Calculated properties

Calculations on a (010)-oriented surface of ZnInGeAs3 (Cm) (film thickness 4.1 Å) with r²SCAN+D3(BJ)-ATM yield a CBM depth below vacuum of 3.9 eV.
With HSE06 hybrid DFT, we obtain for a (100)-oriented surface of BaAg2SiS2Te2 (C2) (film thickness 7.1 Å) a CBM depth below vacuum of 3.3 eV.